Calculations on Rh on Zr's site in monoclinic ZrO2 (P21/c) (net spin 3 μB at charge +2 and 2 μB at charge +1) with r²SCAN (remark: the same atoms are lower as another defect; from an extrapolated curve; such values missed their lab check) yield a lattice relaxation energy in charge state +2, starting from the relaxed structure of charge state +1 of 0.52 eV and a SHR in charge state +2, from the geometry of charge state +1 of 10.
With HSE06, we obtain for a vacancy of O next to a vacancy of Si in alpha-quartz SiO2 (P3221) (net spin 1 μB at charge +1 and 0 μB at charge 0) (remark: one charge is never the lowest (negative U); from an extrapolated curve; such values missed their lab check) a lattice relaxation energy in charge state +1, starting from the relaxed structure of charge state 0 of 1.69 eV and a SHR in charge state +1, from the geometry of charge state 0 of 44.
With HISS, we obtain for nickel substituting for zinc (NiZn) in zinc-blende ZnSe (F-43m, cubic) (total magnetization (μB): 2 for q = 0, 1 for q = -1) (remark: such values missed their lab check) a lattice relaxation energy in charge state 0, starting from the relaxed structure of charge state -1 of 0.21 eV, a SHR in charge state 0, from the geometry of charge state -1 of 11, an accepting-mode phonon energy ħΩ for charge state 0, along the 0/-1 configuration coordinate of 17 meV, a lattice relaxation energy in charge state -1, starting from the relaxed structure of charge state 0 of 0.21 eV, a SHR in charge state -1, from the geometry of charge state 0 of 11 and an accepting-mode phonon energy ħΩ for charge state -1, along the 0/-1 configuration coordinate of 17 meV.
Calculations on arsenic substituting for oxygen (AsO) in baddeleyite-type HfO2 (O site with Hf coordination number 4 and average bond distance 2.20 Å, supercell moment 1 μB for charge +4, 0 μB for charge +3) with DD-r²SCAN (remark: it has rearranged away from the named sites; one charge is never the lowest (negative U); an unsure charge correction; such values missed their lab check) yield a lattice relaxation energy in charge state +4, starting from the relaxed structure of charge state +3 of 0.92 eV, a SHR in charge state +4, from the geometry of charge state +3 of 25, an accepting-mode phonon energy ħΩ for charge state +4, along the +4/+3 configuration coordinate of 29 meV, a lattice relaxation energy in charge state +3, starting from the relaxed structure of charge state +4 of 0.96 eV, a SHR in charge state +3, from the geometry of charge state +4 of 26 and an accepting-mode phonon energy ħΩ for charge state +3, along the +4/+3 configuration coordinate of 30 meV.
With r²SCAN, we obtain for cadmium in an interstitial position (Cd_i) in Si-I (total magnetization (μB): 0 for q = +2, 1 for q = +1) (remark: one charge is never the lowest (negative U); such values missed their lab check) a lattice relaxation energy in charge state +2, starting from the relaxed structure of charge state +1 of 0.01 eV, a SHR in charge state +2, from the geometry of charge state +1 of 0.30, an accepting-mode phonon energy ħΩ for charge state +2, along the +2/+1 configuration coordinate of 32 meV, a lattice relaxation energy in charge state +1, starting from the relaxed structure of charge state +2 of 0.01 eV, a SHR in charge state +1, from the geometry of charge state +2 of 0.29 and an accepting-mode phonon energy ħΩ for charge state +1, along the +2/+1 configuration coordinate of 32 meV.
With HISS, we obtain for zinc substituting for silicon (ZnSi) in sinoite (Si2N2O) (total magnetization (μB): 1 for q = -1, 0 for q = -2) (remark: such values missed their lab check) a lattice relaxation energy in charge state -1, starting from the relaxed structure of charge state -2 of 1.04 eV, a SHR in charge state -1, from the geometry of charge state -2 of 17, an accepting-mode phonon energy ħΩ for charge state -1, along the -1/-2 configuration coordinate of 52 meV, a lattice relaxation energy in charge state -2, starting from the relaxed structure of charge state -1 of 1.16 eV, a SHR in charge state -2, from the geometry of charge state -1 of 17 and an accepting-mode phonon energy ħΩ for charge state -2, along the -1/-2 configuration coordinate of 59 meV.
With DD-r²SCAN, we obtain for phosphorus substituting for oxygen (PO) in bixbyite In2O3 (Ia-3, cubic) (total magnetization (μB): 1 for q = +4, 0 for q = +3) (remark: it has rearranged away from the named sites; one charge is never the lowest (negative U); such values missed their lab check) a lattice relaxation energy in charge state +4, starting from the relaxed structure of charge state +3 of 1.19 eV and a lattice relaxation energy in charge state +3, starting from the relaxed structure of charge state +4 of 0.87 eV.
Calculations on ruthenium substituting for aluminum (RuAl) in wurtzite AlN (P6_3mc, hexagonal) (total magnetization (μB): 2 for q = -1, 3 for q = -2) with DD-r²SCAN (remark: the spin is unsure; a lower electronic state was found; such values missed their lab check) yield a lattice relaxation energy in charge state -1, starting from the relaxed structure of charge state -2 of 1.02 eV, a SHR in charge state -1, from the geometry of charge state -2 of 45, an accepting-mode phonon energy ħΩ for charge state -1, along the -1/-2 configuration coordinate of 19 meV, a lattice relaxation energy in charge state -2, starting from the relaxed structure of charge state -1 of 1.09 eV, a SHR in charge state -2, from the geometry of charge state -1 of 47 and an accepting-mode phonon energy ħΩ for charge state -2, along the -1/-2 configuration coordinate of 20 meV.